formula & system & method & remark & result \\
\hline
a free-standing (001) film of 6 cation layers cut from polar orthorhombic (Pca21) ZrO2 & polar axis c, with 2 × (OH⁻ added on the positive face and H⁺ added on the negative face) per 27 Å² cell, faces named by its polarization as cut & r²SCAN on r²SCAN+rVV10 geometries & not checked against measurements & bulk energy difference ΔE, parent phase minus monoclinic (P21/c) phase 50.0 meV per cation \\
gas-phase reaction [In(NH2)3]2 → 2 In(NH2)3 & - & ωB97M(2)//PBE0-D3(BJ) & not checked against measurements & dissociation enthalpy ΔH at 298 K 195.1 kJ/mol \\
gaseous ScI2(OH) & name: hydroxodiiodoscandium & CCSD(T)//ωB97X-D3(BJ) & not checked against measurements & VIE 9.46 eV; adiabatic IE with rearrangement upon ionization 9.03 eV; adiabatic electron affinity (AEA) 1.48 eV \\
HF* → F* + H* on Rh(211) & - & RPBE//rev-vdW-DF2 & - & energy barrier for the surface reaction from the adsorbed initial state 0.59 eV; E$_{TS}$ − E(gas-phase reactant) 0.50 eV \\